Simulation summary

* As(SH)2 + SH dissociation channel of the isolated As(SH)3 molecule: B2GP-PLYP-D3(BJ)//ωB97X-D3(BJ) (remark: not checked against measurements) bond dissociation energy at 0 K 2.42 eV
* F on O's site in amorphous InGaZnO4, at an O site originally bonded to Ga at 1.90 Å, Zn at 2.13 Å, In at 2.18 Å, In at 2.25 Å: HISS (remark: a learned potential made the glass; not checked against measurements; one site in one model) E_CBM - E(+/-) -0.32 eV